Neutral O in an interstitial position (Oᵢ) in tetragonal PtMoHf₂ (No. 123) (32-atom cell, chemical potentials of the pure elements) was studied in vdW-DF2 (remark: doubtful: it includes the strain energy of another functional's geometry), where its E_form equals -1.11 eV.

A Sn dopant on an As site (SnAs) (next to 1 Ga and 3 In) in triclinic GaIn₅N₄As₂ (No. 1) (1 of 4 replaced) was studied in PET-OMAD-S (machine-learned potential), where its energy of substitution equals 1.44 eV.

Within OFR2, triclinic La₆CN₂(110) (No. 2) (thickness t = 9.2 Å) (remark: doubtful: it includes the strain energy of another functional's geometry) is found to have a γ_surf of 0.79 J/m².

Within PBEsol, orthorhombic Ru₆NbHf₅ (No. 71) is found to have a formation energy per atom of -0.66 eV/atom.

tetragonal Al₃Cu₂Au (No. 123) was studied in PBEsol, where its mean density of states in a window of roughly ±0.4 eV centred on EF equals 0.257 states/eV per atom.

Within PBEsol, a Ge dopant on a Ti site (GeTi) in titanium dioxide-II (No. 60) (1 of 8 replaced) is found to have a unit-cell parameter a of 4.519 angstrom, a b of 5.469 angstrom, a c of 4.869 angstrom, an average of the 6 shortest interatomic distances from the doping site of 1.916 angstrom and a relative change in volume per atom of -1.090 %.

Within SOGGA, tetragonal TlCs₂Cl₅(100) (No. 107) (thickness t = 7.7 Å) (remark: doubtful: it includes the strain energy of another functional's geometry) is found to have a γ_surf of 0.08 J/m².

Within r2SCAN+rVV10, the (100) surface of YTiGe (I4/mmm) (4.0 Å film) is found to have a mean density of states in a window of roughly ±0.2 eV centred on EF of 0.634 states/eV per atom, a spin polarization near the Fermi level of 54.35 % and a largest atomic spin magnetic moment of 1.202 μB.

Within r2SCAN, vacancy-ordered double perovskite cesium tellurium bromide(111) (thickness t = 6.3 Å) is found to have a γ_surf of 0.08 J/m².

A Cu dopant on a Mg site (CuMg) in trigonal ZrMgSb₂ (No. 164) (1 of 9 replaced) was studied in v2-sregTM, where its mean density of states in a window of roughly ±0.4 eV centred on EF equals 0.339 states/eV per atom.

A neutral vacant In site (VIn) (site 4 of 5) in orthorhombic GaIn₅As₄Sb₂ (No. 25) (24-atom simulation cell) was studied in r2SCAN+D3(BJ)-ATM, where its theoretical energy of the lowest unoccupied state relative to the highest occupied state equals 0.000 eV.

Within PBEsol+DMFT, a (111) film of Y2FeGa6 (about 15 Å thick (on the ordered crystal's own axes), with Zn for the outermost Ga) is found to have a maximum long-time d-shell magnetic moment in the paramagnetic phase of 1.213 μB, a largest instantaneous d-shell moment m_inst of 2.012 μB and a quasiparticle mass enhancement 1/Z of 1.669.

tetragonal RuHf₂Si₂(100) (No. 127) (thickness t = 18.8 Å) was studied in PBEsol, where its work function equals 4.17 eV.

Within r2SCANh, triclinic SnAu₂SrSeS₃ (No. 1) (remark: doubtful: it includes the strain energy of another functional's geometry) is found to have an energy relative to the composition-weighted average of SrAu₂SnSe₄ and SrAu₂SnS₄ in their I222 forms of 0.259 meV per atom.

A neutral vacant Hg site (VHg) in orthorhombic HgAg₂GeS₂Te₂ (No. 42) (32-atom simulation cell) was studied in r2SCAN, where its mean density of states in a window of roughly ±0.4 eV centred on EF equals 0.301 states/eV per atom.

Within PBEsol, a film, in (101̄0) orientation, of RhHfAs (thickness ≈ 11 Å, indices referred to the ordered cell, Ti substituted for the outermost Hf) is found to have a mean density of states in a window of roughly ±0.2 eV centred on EF of 0.698 states/eV per atom.

A Sn dopant on a Ga site (SnGa) in niobium gallium carbide MAX phase (No. 194) (1 of 8 replaced) was studied in PBEsol, where its energy of substitution equals 0.30 eV.

The (110) surface of V4W3Mn (P4/mmm) (6.4 Å film) was studied in r2SCAN+rVV10, where its theoretical bandgap equals 0.00 eV.

Ge substituting for Nb in B-Nb2O5 (C2/c) (1 in 8) was studied in TPSSh, where its theoretical energy of the lowest unoccupied state relative to the highest occupied state equals 1.671 eV, its M_tot per cell equals 1 μB and its largest atomic spin magnetic moment equals 0.686 μB.

The (110) surface of MgCdTe2 (Pmc21) (4.0 Å film) was studied in HSE12s, where its conduction band minimum below the vacuum level equals 2.96 eV.

Within N12, the (10-10) surface of Pt3Cu (R-3m) (6.3 Å film) is found to have a mean density of states in a window of roughly ±0.2 eV centred on EF of 1.360 states/eV per atom.

Within PBEsol+SOC, tetragonal Rh₂TaMg(110) (No. 123) (thickness t = 10.7 Å) is found to have a γ_surf of 2.01 J/m².

Within optB86b-vdW, Ta5Si3 (Fmmm) is found to have a mean density of states in a window of roughly ±0.4 eV centred on EF of 0.373 states/eV per atom.

A Br dopant on a Te site (BrTe) in trigonal Ca₂TeCl₂ (No. 164) (1 of 6 replaced) was studied in rVV10 (remark: doubtful: the moment doesn't fit the electron count, so bands are partly filled on this k-mesh), where its M_tot per cell equals 0.861 μB and its largest atomic spin magnetic moment equals 0.049 μB.